[HSE06-D3(BJ)//r2SCAN+rVV10] bare a-HfO2, reaction Hf(hfac)* + Hhfac(g) → Hf(hfac)2* + H* (on O) at a top Hf atom (originally bonded to 5 O), in-plane supercell area: 1.19 nm2 (remark: not checked against measurements; a state may be metastable; crowded by its periodic images; one patch of a glass that a learned potential made): ligand-uptake reaction energy = -1.19 eV
[rev-vdW-DF2//r2SCAN+rVV10] amorphous Al2O3 with 7.2 F per nm², reaction AlH* + F* + H2(g) → AlH2* + HF(g) at a top Al atom (originally bonded to 2 O and 2 F), 1.11 nm² cell (remark: not checked against measurements; a state may be metastable; one patch of a glass that a learned potential made; the surface is metastable, as it has a lower form): ligand-uptake reaction energy = 2.06 eV
[HSE06-D3(BJ)//r2SCAN+rVV10] MgCl2(10-14) slab, reaction Mg* + Cl* + HI(g) → MgI* + HCl(g) at a top Mg atom (originally bonded to 5 Cl), in-plane supercell area: 1.56 nm2 (remark: not checked against measurements): ligand-uptake reaction energy = -0.03 eV
[r2SCAN+rVV10] amorphous-phase HfF4, reaction HfCl* + F* + SiCl4(g) → HfCl2* + SiFCl3(g) at a top Hf atom (originally bonded to 6 F), in-plane supercell area: 1.39 nm2 (remark: not checked against measurements; one site of one small amorphous model): ligand-uptake reaction energy = -0.29 eV
[RPBE//r2SCAN+rVV10] fluorinated m-HfO2(-111) with 18.3 F/nm², reaction Hf(OCH3)* + F* + CH3OH(g) → Hf(OCH3)2* + HF(g) at a top Hf atom (originally bonded to already come out onto the surface, 6.3 Å from its site, and has 6 F), surface: rebuilt, cell area: 1.31 nm² (remark: not checked against measurements; includes a rearrangement of the surface; the surface has many rebuilt forms, and lower ones may exist; the surface is metastable, as it has a lower form): ligand-uptake reaction energy = 0.71 eV
[r2SCAN+rVV10] LiF(100) slab, reaction Li* + PMe3(g) → Li(PMe3)* at a top Li atom (originally bonded to 5 F), in-plane supercell area: 1.18 nm2 (remark: not checked against measurements): ligand-uptake reaction energy = -0.43 eV
[r2SCAN+rVV10] SrF2(111) slab, reaction Sr* + F* + CH3OH(g) → Sr(OCH3)* + HF(g) at a top Sr atom (originally bonded to 7 F), in-plane supercell area: 1.29 nm2 (remark: not checked against measurements): ligand-uptake reaction energy = 0.89 eV
[HSE06-D3(BJ)//r2SCAN+rVV10] amorphous-phase AlOF, reaction Al* + F* + CH3OH(g) → Al(OCH3)* + HF(g) at a top Al atom (originally bonded to 4 F and 2 O), surface: rebuilt, cell area: 1.39 nm² (remark: not checked against measurements; one site of one small amorphous model): ligand-uptake reaction energy = 0.02 eV
[HSE06-D3(BJ)//r2SCAN+rVV10] α-AlF3(01-12) with a single AlF3 ad-unit, reaction Al* + pyridine(g) → Al(py)* (py = pyridine) at the added Al atom (originally bonded to 5 F), in-plane supercell area: 1.92 nm2 (remark: not checked against measurements; a state may be metastable): ligand-uptake reaction energy = -1.14 eV
[RPBE//r2SCAN+rVV10] (-111) surface of β-ZrF4, reaction ZrCl* + F* + HCl(g) → ZrCl2* + HF(g) at a top Zr atom (originally bonded to 6 F), in-plane supercell area: 1.80 nm2 (remark: not checked against measurements): ligand-uptake reaction energy = 0.73 eV
[r2SCAN+rVV10] fluorine-passivated wurtzite ZnO(10-10) with 11.9 fluorine atoms per nm², reaction Zn(CH3CN)* + CH3CN(g) → Zn(CH3CN)2* at a top Zn atom (originally bonded to 4 F and 1 O), in-plane supercell area: 1.34 nm2 (remark: not checked against measurements; the surface is metastable, as it has a lower form): ligand-uptake reaction energy = -1.04 eV
[RPBE//r2SCAN+rVV10] Ir(111) with an adatom, reaction Ir* + Hhfac(g) → Ir(hfac)* + 0.5 H2(g) at the added Ir atom (originally bonded to 3 Ir), 1.59 nm² cell (remark: not checked against measurements; its electronic state is in doubt): ligand-uptake reaction energy = -1.06 eV